Calculated properties

We ran EAM (force field) on W$_{3}$Ta [Immm] and found that its average volume per atom is 16.3 Å3/atom.

When TiTa$_{5}$Si$_{8}$ [Amm2] is calculated with PET-OMAD-S (machine-learned potential), the average volume per atom is 14.9 Å3/atom.

When Nb$_{3}$Ta$_{8}$ [C2/m] (at a pressure of 1.5 GPa) is calculated with DFT (PBEsol), the average volume per atom is 17.5 Å3/atom.

We ran r2SCAN meta-GGA on C$_{2}$Si$_{3}$ [Imma] and found that its average volume per atom is 12.3 Å3/atom.